Computed values

compound & symmetry & case & functional & remark & ²⁷Al isotropic hyperfine coupling constant [MHz] & ²⁷Al anisotropic hyperfine constant b (A∥ = a + 2b) [MHz] \\
\hline
wurtzite AlN & P63mc & P on Al's site, charge +1, spin 1/2, about Cs symmetry, nucleus: Al with 4 N at 1.87 to 1.95 Å, 3.13 Å from the atom with the most spin, mean of 2 alike & HSE06 & this charge is never the stable one; the isotropic part lacks core polarization & 13.8 & 1.31 \\
α-Al₂O₃ & - & Zr_{Al}, charge 0, spin 1/2, about C1 symmetry, nucleus: Al with 6 O at 1.83 to 1.98 Å, 3.64 Å from the atom with the most spin & PBEsol on HSE06 geometries & the isotropic part lacks core polarization & 26.2 & 0.98 \\
alpha-quartz SiO₂ & - & Cuᵢ–Al_{Si}, charge +1, spin 1/2, about C1 symmetry, nucleus: Al with 4 O at 1.67 to 1.81 Å, part of the defect, 2.73 Å from the atom with the most spin & r²SCAN on HSE06 geometries & the isotropic part lacks core polarization & -6.19 & 0.73 \\
diamond cubic Si & Fd-3m & Al on Si's site next to Au on Si's site, charge -1, spin 1/2, about Cs symmetry, nucleus: Al with 3 Si at 2.43 to 2.44 Å and 1 Au at 2.53 Å, part of the defect, 3.77 Å from the atom with the most spin & PBEsol on HSE06 geometries & the isotropic part lacks core polarization & -5.18 & -0.91 \\